Calculated properties

r2SCAN gives RhSb (space group Pnma) a shear modulus of 64 GPa and a Young's modulus of 167 GPa.

r2SCAN+rVV10 gives Ba₂SbBr (space group R3̄m) a shear modulus of 14.2 GPa and a Young's modulus of 36 GPa.

r2SCAN gives LaRh₅Si₂ (space group Immm) a shear modulus of 67 GPa and a Young's modulus of 179 GPa.